Computed values

compound; system; functional; remark; quadrupole coupling C_Q of ¹¹⁵In [MHz]
amorphous InGaZnO4 cooled from the melt at 270 K/ps; "In atom (bonded to 5 O; 2.97 Å from the defect) at an O vacancy holding one H (charge -1; as H on metal; the missing O was bonded to 2 In and 2 Ga; nearest metals Ga at 2.1 Å, In at 2.4 Å, Ga at 2.4 Å, In at 2.8 Å and In at 3.2 Å)"; LAK on r2SCAN geometries; "such values missed their lab check, which had only other elements; a learned potential made the glass; it may ionize in a larger cell; metals trap two of the electrons, and in HSE06 such forms are almost never as stable as charge +1; includes a lasting rearrangement of the glass"; 224